According to DFT (LDA), MnAu in Pm-3m has a net spin moment of 0.00 Bohr magnetons per atom.